Task: estimate the rev-vdW-DF2 result for BiIn2ScTe6 (Cm) (remark: doubtful: it includes the strain energy of another functional's geometry).
Answer: ΔEf -0.44 eV/atom

Task: estimate the SG4 result for ordered Cd0.5Zn0.5Se (Pmc21).
Answer: ΔEf -0.57 eV/atom